First-principles data

diffusion of the pair of substitutional Cl and a vacancy on Ti sites along the (131) twin boundary in C54 TiSi2, with a the shortest axis and c the longest by RPBE (remark: not checked against measurements; may depend on the cell's width; the defect's lowest form includes an antisite, and might come apart) -> E_seg relative to the same defect in bulk TiSi₂ (negative = bound) -1.87 eV